First-principles data

wurtzite AlN (space group P63mc), Ti on Al's site, charge 0, spin 1/2, about Cs symmetry, nucleus: Al with 4 N at 1.86 to 1.90 Å, 3.17 Å from the atom with the most spin, mean of 2 alike / r2SCAN on HSE06 geometries (remark: the isotropic part lacks core polarization) / ²⁷Al isotropic hyperfine coupling constant: 15.5 MHz / axial part b of the aluminum-27 hyperfine interaction (A∥ = A_iso + 2b): 1.10 MHz
α-Al₂O₃, La-for-Al substitution next to a Si-for-Al substitution, charge 0, spin 1/2, about C1 symmetry, nucleus: Al with 6 O at 1.71 to 2.05 Å, 3.91 Å from the atom with the most spin / r2SCAN on HSE06 geometries (remark: this charge is never the stable one; the isotropic part lacks core polarization) / ²⁷Al isotropic hyperfine coupling constant: 51.1 MHz / axial part b of the aluminum-27 hyperfine interaction (A∥ = A_iso + 2b): 2.67 MHz